Formula, Symmetry, Case, Theory, Remark, Average electron effective mass [mₑ]
CsMg3CdSb3 (cesium magnesium cadmium antimonide), Pmm2, -, DFT (r2SCAN), -, 0.24
chalcopyrite CuGaTe2, I-42d, +3% uniaxial strain along [100], DFT-LDA, -, 0.04
Rb2PbSe2O8, R-3m, -, DFT (r2SCAN), -, 0.61
Mg2SbPO6, Cmcm, -, DFT (PBEsol), -, 0.84
AlVO4 (aluminum vanadium oxide), I41/amd, -, DFT (r2SCAN), doubtful, 2.87
BiBr3 (bismuth bromide), P21/c, +1% uniaxial strain along [010], vdW-DF2, -, 0.66
Cs2MoF5, P4/mmm, -, DFT (r2SCAN), -, 0.83
SOCl2, P21/c, at 1 GPa, HSE06+D3, doubtful, 2.84